Computed values

We ran HISS on substitutional Br on the O site (Br(O)) in monoclinic HfO2 (space group P2_1/c) (at the O site with 3 Hf neighbors (average distance 2.08 Å), spin moment 1 μB in the +2 charge state and 0 μB in the +1 charge state) (remark: it has rearranged away from the named sites; one charge is never the lowest (negative U); such values missed their lab check) and found that its relaxation energy in charge state +2, from the equilibrium geometry of charge state +1 is 1.33 eV, its mean number of phonons emitted (Huang–Rhys factor) on relaxing in charge state +2 from the charge +1 geometry is 50, its effective vibrational energy ħΩ of the charge +2 state along the +2/+1 configuration coordinate is 23 meV, its relaxation energy in charge state +1, from the equilibrium geometry of charge state +2 is 1.54 eV, its mean number of phonons emitted (Huang–Rhys factor) on relaxing in charge state +1 from the charge +2 geometry is 56 and its effective vibrational energy ħΩ of the charge +1 state along the +2/+1 configuration coordinate is 24 meV.
When a Si–vacancy defect pair (Si(N)–v(N)) in β-Si3N4 (at N sites with 3 Si neighbors (average 1.74 Å) and 3 Si neighbors (average 1.74 Å), spin moment 0 μB in the -2 charge state and 1 μB in the -3 charge state) is calculated with r2SCAN (remark: such values missed their lab check), the relaxation energy in charge state -2, from the equilibrium geometry of charge state -3 is 0.77 eV, the mean number of phonons emitted (Huang–Rhys factor) on relaxing in charge state -2 from the charge -3 geometry is 14, the effective vibrational energy ħΩ of the charge -2 state along the -2/-3 configuration coordinate is 45 meV, the relaxation energy in charge state -3, from the equilibrium geometry of charge state -2 is 0.71 eV, the mean number of phonons emitted (Huang–Rhys factor) on relaxing in charge state -3 from the charge -2 geometry is 13 and the effective vibrational energy ħΩ of the charge -3 state along the -2/-3 configuration coordinate is 43 meV.
We ran HSE06 on a vacancy of O in alpha-quartz SiO2 (space group P3221) (net spin 1 μB at charge +1 and 0 μB at charge 0, in a metastable form at charge +1) (remark: one charge is never the lowest (negative U); such values missed their lab check) and found that its relaxation energy in charge state +1, from the equilibrium geometry of charge state 0 is 1.65 eV, its mean number of phonons emitted (Huang–Rhys factor) on relaxing in charge state +1 from the charge 0 geometry is 39, its effective vibrational energy ħΩ of the charge +1 state along the +1/0 configuration coordinate is 36 meV, its relaxation energy in charge state 0, from the equilibrium geometry of charge state +1 is 2.30 eV, its mean number of phonons emitted (Huang–Rhys factor) on relaxing in charge state 0 from the charge +1 geometry is 39 and its effective vibrational energy ħΩ of the charge 0 state along the +1/0 configuration coordinate is 54 meV.
When a substitutional Se impurity (Se(Si)) in diamond cubic Si (space group Fd-3m) (total spin moment of 1 μB in the +1 charge state and 0 μB in the 0 charge state) is calculated with HISS (remark: such values missed their lab check), the relaxation energy in charge state +1, from the equilibrium geometry of charge state 0 is 0.02 eV, the mean number of phonons emitted (Huang–Rhys factor) on relaxing in charge state +1 from the charge 0 geometry is 0.51, the effective vibrational energy ħΩ of the charge +1 state along the +1/0 configuration coordinate is 38 meV, the relaxation energy in charge state 0, from the equilibrium geometry of charge state +1 is 0.02 eV, the mean number of phonons emitted (Huang–Rhys factor) on relaxing in charge state 0 from the charge +1 geometry is 0.50 and the effective vibrational energy ħΩ of the charge 0 state along the +1/0 configuration coordinate is 38 meV.
We ran HISS on substitutional S on the C site (S(C)) in 4H-SiC (hexagonal C site, spin moment 1 μB in charge state +1 and 0 μB in charge state 0) (remark: such values missed their lab check) and found that its relaxation energy in charge state +1, from the equilibrium geometry of charge state 0 is 0.68 eV, its mean number of phonons emitted (Huang–Rhys factor) on relaxing in charge state +1 from the charge 0 geometry is 12, its effective vibrational energy ħΩ of the charge +1 state along the +1/0 configuration coordinate is 54 meV, its relaxation energy in charge state 0, from the equilibrium geometry of charge state +1 is 0.46 eV, its mean number of phonons emitted (Huang–Rhys factor) on relaxing in charge state 0 from the charge +1 geometry is 7.2 and its effective vibrational energy ħΩ of the charge 0 state along the +1/0 configuration coordinate is 57 meV.